Simulation summary

r²SCAN with HSE06 band edges run on TiSn2O4 (space group P42/mbc), In on Sn's site, in the growth that favours it most finished: energy of formation for net charge +1 with the electron chemical potential at the VBM = 0.23 eV, energy of formation for net charge 0 with the electron chemical potential at the VBM = 0.98 eV, energy of formation for net charge -1 with the electron chemical potential at the VBM = 1.83 eV
r²SCAN with HSE06 band edges run on ordered Sr0.5Ca0.5O (space group I4_1/amd, tetragonal), fluorine-on-oxygen substitution, defect formation energy minimized over growth conditions (remark: further charges may be stable) finished: energy of formation for net charge +1 with the electron chemical potential at the VBM = -3.51 eV, energy of formation for net charge 0 with the electron chemical potential at the VBM = 1.49 eV
r²SCAN with HSE06 band edges run on Al2(CN2)3 (space group R-3c, rhombohedral), aluminum-on-nitrogen antisite, assuming phase equilibrium with the bulk decomposition products (remark: further charges may be stable) finished: energy of formation for net charge -2 with the electron chemical potential at the VBM = 14.54 eV
r²SCAN with HSE06 band edges run on GaAs, arsenic self-interstitial, defect formation energy minimized over growth conditions finished: energy of formation for net charge -3 with the electron chemical potential at the VBM = 8.10 eV
r²SCAN with HSE06 band edges run on Ga4AsP3 (space group P-43m), C on As's site, in the growth that favours it most finished: energy of formation for net charge 0 with the electron chemical potential at the VBM = 2.12 eV, energy of formation for net charge -1 with the electron chemical potential at the VBM = 2.17 eV
r²SCAN+rVV10 with HSE06 band edges run on CsSbPo2 (space group P2_1/c, monoclinic), cesium self-interstitial, defect formation energy minimized over growth conditions finished: energy of formation for net charge +1 with the electron chemical potential at the VBM = 0.69 eV, energy of formation for net charge 0 with the electron chemical potential at the VBM = 1.43 eV, energy of formation for net charge -1 with the electron chemical potential at the VBM = 2.41 eV
r²SCAN+rVV10 with HSE06 band edges run on K2AuP (space group Cmcm, orthorhombic), phosphorus self-interstitial, defect formation energy minimized over growth conditions finished: energy of formation for net charge -1 with the electron chemical potential at the VBM = 2.38 eV, energy of formation for net charge -2 with the electron chemical potential at the VBM = 4.83 eV
r²SCAN with HSE06 band edges run on rocksalt AlN, nitrogen-on-aluminum antisite, defect formation energy minimized over growth conditions finished: energy of formation for net charge -4 with the electron chemical potential at the VBM = 19.95 eV